Calculated properties

According to binary-encounter-Bethe (BEB) theory on G0W0 levels//ωB97X-D3(BJ), gaseous Ga(OMe) (name: methoxogallium) (remark: not checked against measurements) has an electron-impact ionization rate coefficient (Maxwellian electrons, kT = 2 eV) of 2.8e-16 m³/s, an electron-impact ionization rate coefficient (Maxwellian electrons, kT = 3 eV) of 2.1e-15 m³/s, an electron-impact ionization rate coefficient (Maxwellian electrons, kT = 5 eV) of 1.2e-14 m³/s and an electron-impact ionization rate coefficient (Maxwellian electrons, kT = 10 eV) of 5.9e-14 m³/s.

According to binary-encounter-Bethe (BEB) theory on G0W0 levels//ωB97X-D3(BJ), gaseous YCl2(NHtBu) (name: (tert-butylamido)dichloroyttrium) (remark: not checked against measurements) has an electron-impact ionization rate coefficient (Maxwellian electrons, kT = 2 eV) of 6.3e-16 m³/s, an electron-impact ionization rate coefficient (Maxwellian electrons, kT = 3 eV) of 5.4e-15 m³/s, an electron-impact ionization rate coefficient (Maxwellian electrons, kT = 5 eV) of 3.6e-14 m³/s and an electron-impact ionization rate coefficient (Maxwellian electrons, kT = 10 eV) of 1.8e-13 m³/s.

At the binary-encounter-Bethe (BEB) theory on G0W0 levels//ωB97X-D3(BJ) level, gaseous AsH2(NHtBu) (name: (tert-butylamino)arsine) (remark: not checked against measurements) shows an electron-impact ionization rate coefficient (Maxwellian electrons, kT = 2 eV) of 5.3e-16 m³/s, an electron-impact ionization rate coefficient (Maxwellian electrons, kT = 3 eV) of 4.2e-15 m³/s, an electron-impact ionization rate coefficient (Maxwellian electrons, kT = 5 eV) of 2.7e-14 m³/s and an electron-impact ionization rate coefficient (Maxwellian electrons, kT = 10 eV) of 1.4e-13 m³/s.

At the binary-encounter-Bethe (BEB) theory on G0W0 levels//ωB97X-D3(BJ) level, gaseous TiCl3I (name: trichloroiodotitanium) (remark: not checked against measurements) shows an electron-impact ionization rate coefficient (Maxwellian electrons, kT = 2 eV) of 4.6e-16 m³/s, an electron-impact ionization rate coefficient (Maxwellian electrons, kT = 3 eV) of 4.2e-15 m³/s, an electron-impact ionization rate coefficient (Maxwellian electrons, kT = 5 eV) of 2.8e-14 m³/s and an electron-impact ionization rate coefficient (Maxwellian electrons, kT = 10 eV) of 1.4e-13 m³/s.

According to binary-encounter-Bethe (BEB) theory on G0W0 levels//ωB97X-D3(BJ), gaseous YOCl (name: chlorooxoyttrium) (remark: not checked against measurements) has an electron-impact ionization rate coefficient (Maxwellian electrons, kT = 2 eV) of 4.9e-16 m³/s, an electron-impact ionization rate coefficient (Maxwellian electrons, kT = 3 eV) of 3.6e-15 m³/s, an electron-impact ionization rate coefficient (Maxwellian electrons, kT = 5 eV) of 2e-14 m³/s and an electron-impact ionization rate coefficient (Maxwellian electrons, kT = 10 eV) of 9e-14 m³/s.

According to binary-encounter-Bethe (BEB) theory on Hartree-Fock orbitals with an ωB97M-V threshold, gaseous Ir(iPr-amd)(C2H4) (name: (N,N'-diisopropylacetamidinato)(ethylene)iridium) (remark: not checked against measurements) has an electron-impact ionization rate coefficient (Maxwellian electrons, kT = 2 eV) of 2e-15 m³/s, an electron-impact ionization rate coefficient (Maxwellian electrons, kT = 3 eV) of 1.1e-14 m³/s, an electron-impact ionization rate coefficient (Maxwellian electrons, kT = 5 eV) of 5.6e-14 m³/s and an electron-impact ionization rate coefficient (Maxwellian electrons, kT = 10 eV) of 2.7e-13 m³/s.

At the binary-encounter-Bethe (BEB) theory on G0W0 levels//ωB97X-D3(BJ) level, gaseous AlH2(nBu) (name: butyldihydridoaluminium) (remark: not checked against measurements) shows an electron-impact ionization rate coefficient (Maxwellian electrons, kT = 2 eV) of 3.7e-16 m³/s, an electron-impact ionization rate coefficient (Maxwellian electrons, kT = 3 eV) of 3.3e-15 m³/s, an electron-impact ionization rate coefficient (Maxwellian electrons, kT = 5 eV) of 2.2e-14 m³/s and an electron-impact ionization rate coefficient (Maxwellian electrons, kT = 10 eV) of 1.1e-13 m³/s.

According to binary-encounter-Bethe (BEB) theory on G0W0 levels//ωB97X-D3(BJ), gaseous C2HF (name: fluoroacetylene) (remark: not checked against measurements) has an electron-impact ionization rate coefficient (Maxwellian electrons, kT = 2 eV) of 8.2e-17 m³/s, an electron-impact ionization rate coefficient (Maxwellian electrons, kT = 3 eV) of 7.5e-16 m³/s, an electron-impact ionization rate coefficient (Maxwellian electrons, kT = 5 eV) of 5.3e-15 m³/s and an electron-impact ionization rate coefficient (Maxwellian electrons, kT = 10 eV) of 3e-14 m³/s.